DFT results

DFT-r2SCAN run on intermetallic ScZr2Ni2 in C2/m finished: energy of the cheapest swap of two unlike atoms = 0.08 eV
DFT-r2SCAN run on intermetallic Fe2IrGa in F-43m finished: energy of the cheapest swap of two unlike atoms = 0.03 eV
DFT-r2SCAN run on intermetallic Tm2Ir2Cu in Immm finished: energy of the cheapest swap of two unlike atoms = 0.60 eV
DFT-r2SCAN run on ordered Sc1.5Ga0.5N in P63/mmc finished: energy of the cheapest swap of two unlike atoms = 4.27 eV
r2SCAN+rVV10 run on ScInTe3 in P3m1, elements: metals finished: energy of the cheapest swap of two unlike atoms = 1.23 eV
DFT-r2SCAN run on intermetallic Mn4Fe2Ga3 in I4/mmm, elements: metals finished: energy of the cheapest swap of two unlike atoms = -0.21 eV
r2SCAN+rVV10 run on lutetium bismuth selenide Lu3BiSe2 in P-3m1 finished: energy of the cheapest swap of two unlike atoms = 4.92 eV
DFT-r2SCAN run on α-molybdenum digermanide finished: energy of the cheapest swap of two unlike atoms = 4.05 eV
DFT-r2SCAN run on Mg6Ni16Si7 in Fm-3m finished: energy of the cheapest swap of two unlike atoms = 1.69 eV
DFT-r2SCAN run on magnesium rhodium sulfide MgRh2S4 in Fd-3m finished: energy of the cheapest swap of two unlike atoms = 1.62 eV
DFT-r2SCAN run on L10 NiPt finished: energy of the cheapest swap of two unlike atoms = 0.58 eV
DFT-r2SCAN run on La7Ir3 in P63mc (remark: another defect is cheaper) finished: energy of the cheapest swap of two unlike atoms = 1.48 eV
DFT-r2SCAN run on Ca3TlN in Pm-3m, elements: metals finished: energy of the cheapest swap of two unlike atoms = 3.54 eV
r2SCAN+rVV10 run on KZnSb in P63/mmc finished: energy of the cheapest swap of two unlike atoms = 2.20 eV
DFT-r2SCAN run on zirconium germanide Zr3Ge in P42/n finished: energy of the cheapest swap of two unlike atoms = 3.03 eV
DFT-r2SCAN run on intermetallic FePt3Be2 in P4/mmm finished: energy of the cheapest swap of two unlike atoms = 1.41 eV